Ga vacancy near the interface of Al2O3 on GaN(0001), 3.4-Å depth in GaN relative to interface 1, (0001) (Ga-polar) GaN face adjoining Al<sub>2</sub>O<sub>3</sub>, bonded to 4 N atoms
functional: HSE06
remark: one site in one model; the defect moves or rebonds away from this site; includes a wider rearrangement of the stack; not converged with the cell's size; this method missed its lab check
vertical trap level above E<sub>V</sub> of GaN, charge state +4 → +3: 1.37 eV
Franck-Condon relaxation energy in charge state +3 after the vertical transition from +4: 0.99 eV
vertical trap level above E<sub>V</sub> of GaN, charge state +3 → +4: -0.34 eV
Franck-Condon relaxation energy in charge state +4 after the vertical transition from +3: 0.73 eV
configuration coordinate displacement ΔQ for the +4/+3 transition: 2.2 amu^½ Å

near-interface V_O, SiO<sub>2</sub> on the polar faces of GaN, 1.4 Å into amorphous SiO<sub>2</sub> from interface 2 (N face, (000-1), of GaN), site bonded to 2 Si
functional: HSE06
remark: one site in one model; a metastable level; this method missed its lab check; includes rebonding
vertical trap level above E<sub>V</sub> of GaN, charge state 0 → +1: -0.02 eV
Franck-Condon relaxation energy in charge state +1 after the vertical transition from 0: 1.30 eV
configuration coordinate displacement ΔQ for the +1/0 transition: 9.2 amu^½ Å